(110)-oriented Bi1 Rh1 Ti1 surface (space group #216); r2SCAN; surface energy 1.37 J/m²
RuTe2 (space group Pa-3), temperature: 600, bands: hse06, carriers: holes, doping: 21; perturbation theory (r2SCAN); electronic permittivity, as AMSET was given it 17.7
Cd1 Hg5 S6 (space group #157); HSE06; magnetic moment 0.00 μB per atom
strontium peroxide (space group #139); r2SCAN; bulk modulus 87 GPa
As2 Pd1 Rb2 (space group #63); r2SCAN+rVV10; lowest optical vibration at Γ 47 cm⁻¹; highest vibration at Γ, with the longitudinal shift 288 cm⁻¹
(102̄)-oriented Mn1 O4 Pt1 surface (space group #10); r2SCAN (remark: may be polar); surface energy 1.53 J/m²
magnesium ditelluride (space group #58), element: Te; r2SCAN+rVV10, harmonic; root-mean-square displacement of Te along one axis at 298 K by r2SCAN with dispersion forces 0.118 Å
As1 O4 Sb1 (space group #11); r2SCAN+rVV10; calculated excess of a free layer's least direct gap over its band gap 0.02 eV; depth of a free layer's highest filled level below the vacuum's 6.99 eV; step in the vacuum level across a free layer 0.00 eV; calculated excess of a free layer's band gap over the crystal's 0.53 eV; net moment of a free layer 0 μB per nm²
Ca1 Ge3 Se4 (space group #146); HSE06; formation energy -0.69 eV per atom
Hf7 Ni3 S14 (space group #147), temperature: 300, bands: hse06, doping: 20; Boltzmann transport at a constant relaxation time (r2SCAN's bands fitted to HSE06's, with spin-orbit coupling); Seebeck coefficient with 10²⁰ holes per cm³ at 300 K from the bands alone 261 μV/K; conductivity mass with 10²⁰ holes per cm³ at 300 K 1.42 mₑ; complexity factor with 10²⁰ holes per cm³ at 300 K 3.8; peak power factor with holes at 300 K for 10 fs 20.7 μW/(cm K²); peak power factor with holes at 300 K for 10 fs along the best axis 36.8 μW/(cm K²); ratio of the best axis's peak power factor with holes at 300 K to the worst axis's at that doping 2.8
(012)-oriented In1 O2 Sc3 surface (space group #59); r2SCAN; work function 3.70 eV
Ni12O13 (space group R-3); HSE06; formation energy -1.32 eV per atom
Ir2 Rh1 (space group #71); HSE06; calculated band gap 0.00 eV
Al3 C7 Hf4 Ti1 (space group #156); r2SCAN; resistivity times mean free path 44.1 10⁻¹⁶ Ω m²; resistivity times mean free path, along the best axis 29.8 10⁻¹⁶ Ω m²; spin polarisation of the current, negative for the minority spin 0.00 %
Cd1 O4 Sc2 (space group #62); r2SCAN; density 5.39 g/cm³; energy above competing phases 60 meV/atom
PtIn (space group Pm-3m); r2SCAN+rVV10, from the Fermi surface; mean plasma frequency 8.23 eV